Task: estimate the r2SCAN+rVV10 result for the 180° domain wall on (11-20) in wurtzite AlN (the armchair inversion boundary, at +5% biaxial strain across the polar axis) (remark: not checked against measurements).
Answer: domain wall energy per unit area 225.8 mJ/m², DW migration barrier (whole wall, one step) 171.4 mJ/m², field needed to eliminate the energy barrier to moving the whole wall at 0 K 17 MV/cm and polarization change from one side of the DW to the other 222.1 μC/cm²